At the HSE06 hybrid DFT level, a (100)-oriented slab of Co2YBGe (thickness: approx. 7 Å, indexing: ordered cell, substitution: Pt for outermost Co) shows a WF of 4.07 eV.
According to DFT (PBEsol), monoclinic ordered Cd0.25Zn0.75S0.75Te0.25 [Cm] has a calculated largest energy gap near the Fermi level of 0.231 eV and a calculated ε(lowest unoccupied) − ε(highest occupied) of 0.231 eV.
At the PBEsol+DMFT level, a Co dopant on a Mn site (CoMn) in α-PbO2-type MnF2 (on 1 of 8 sublattice sites) shows a largest persistent d-electron local moment in the paramagnet of 4.919 Bohr magnetons and a largest instantaneous d-shell magnetic moment of 4.927 Bohr magnetons.
At the MS1 level, the (11-20) face of rhombohedral ZrCaO3 [R3c] (8.4-Å-thick slab) shows a calculated bandgap energy of 4.14 eV.